First-principles data

| Compound | System | Functional | Remark | Result |
|---|---|---|---|---|
| bare Mo(110) slab | reaction [C4H10N]* + MoCl5 → Cl* + [C4H10N]MoCl4* at a full inhibitor layer of butylamine (bound by BuNH2 → C4H10N* + ½ H2; 5.9 per nm²), less one molecule per cell,, cell footprint 1.54 nm² | rev-vdW-DF2//r2SCAN+rVV10 | not checked against measurements | reaction energy from the separated reactants to the separated products -0.67 eV |
| Ru(0001), with a full layer of H in fcc hollows | reaction MoO2Cl2 → MoO2Cl* + Cl*, 1.01 nm² cell | rev-vdW-DF2//r2SCAN+rVV10 | not checked against measurements | energy change from isolated reactants to adsorbed products, surface annealed -0.13 eV |